Simulation summary

AgC2GaTi4 in P6_3/mmc was studied in r²SCAN, where its calculated band gap equals 0.00 eV.

Within GW (G₀W₀@r2SCAN), F11NaZnZr2 in C2/m is found to have a calculated band gap of 10.58 eV.

Within HSE06, C7H8O2 in P2_1/c is found to have a calculated band gap of 6.18 eV.

Within HSE06, CuHoS2 in Pnma (remark: 4f levels left out) is found to have a calculated band gap of 2.62 eV.

Hf2GeSi in Amm2 was studied in HSE06, where its calculated band gap equals 0.00 eV.

Within HSE06, CaCoGe2O6 in C2/c is found to have a calculated band gap of 3.39 eV.

Br2NpO6Pu in C2/m was studied in r²SCAN, where its calculated band gap equals 0.00 eV.

Within HSE06, CuScSe2 in Pnma is found to have a calculated band gap of 1.77 eV.

C18H14Br4 in P-1 was studied in r2SCAN+rVV10, where its calculated band gap equals 3.87 eV.

Within HSE06, UNiSb2 in P4/nmm is found to have a calculated band gap of 0.00 eV.

Ge3Ni5Sr in Cmcm was studied in HSE06, where its calculated band gap equals 0.00 eV.

Ce6Pt11In14 in C2/m was studied in r²SCAN, where its calculated band gap equals 0.00 eV.

Br2PdS6 in P-1 was studied in HSE06, where its calculated band gap equals 2.05 eV.

Within HSE06, Cl8Ga2InU in P2/m is found to have a calculated band gap of 1.65 eV.

Within HSE06, KRuO4 in I41/a is found to have a calculated band gap of 1.59 eV.

Within r²SCAN, CrNiPt2 in I4/mmm is found to have a calculated band gap of 0.00 eV.

CuSiTi in P-62m was studied in r²SCAN, where its calculated band gap equals 0.00 eV.

Within r2SCAN+rVV10, CeCsSe2 in P6_3/mmc is found to have a calculated band gap of 0.97 eV.

AlGaIn2Se6 in C2/c was studied in HSE06, where its calculated band gap equals 1.41 eV.

Within HSE06, Cl5CrKMn in C2/c is found to have a calculated band gap of 3.09 eV.

O6RuSnSr2 in Fm-3m was studied in HSE06, where its calculated band gap equals 1.40 eV.

Ga2SiTe in I-42d was studied in GW (G₀W₀@r2SCAN), where its calculated band gap equals 1.57 eV.

C4CoHgN4S4 in I-4 was studied in r²SCAN, where its calculated band gap equals 1.87 eV.

Within GW (G₀W₀@r2SCAN), MgO4V2 in I4_1/a is found to have a calculated band gap of 1.37 eV.

Within r2SCAN+rVV10, Ce3PaRb4S8 in R-3m is found to have a calculated band gap of 0.00 eV.

Cl9Cs3Cu2Hg in P-3m1 was studied in HSE06, where its calculated band gap equals 0.47 eV.

VRhGe in P4/nmm was studied in HSE06, where its calculated band gap equals 0.00 eV.

N2Rb2Te in C2/c was studied in HSE06, where its calculated band gap equals 2.62 eV.

Within HSE06, KWF6 in Immm is found to have a calculated band gap of 2.05 eV.

HfZn in Cmcm was studied in r²SCAN, where its calculated band gap equals 0.00 eV.

Within HSE06, Al2La3NiO9 in P321 is found to have a calculated band gap of 0.00 eV.

Bi2Cl2SeTe in P3m1 was studied in HSE06, where its calculated band gap equals 1.60 eV.